Calculated properties

At the a photodiode's simulation (drift-diffusion, with HSE06's gap and AMSET on r2SCAN's bands) level, Hg4ZnAs2Br4 in I-4 (wavelength: 355, thickness: 2000, diameter: 80, bias: 5, gap: HSE06, bands: semilocal) shows a quantum efficiency at 355 nm of 100 %.